crystal	case	method	net Bader charge on the adsorbate's original atoms [e]	vacuum level shift on adsorption [eV]
F2 on unpassivated GaAs(110)	coverage 0.74 per nm², reacted: split into F (on As) and F (on Ga), 1 F-F bond opened	r²SCAN+rVV10	-1.43	0.43
H2O on unterminated 4H-SiC(11-20)	coverage 0.93 per nm², reacted: split into OH (on Si) and H (on C), 1 O-H bond opened	r²SCAN+rVV10	-0.75	0.03